DFT results

- KBa2TcO6 [P21/c]: DFT (r2SCAN) volume 16 Å³ per atom
- Rb2BaSnSb2 [Pmc21]: r²SCAN+rVV10 volume 39 Å³ per atom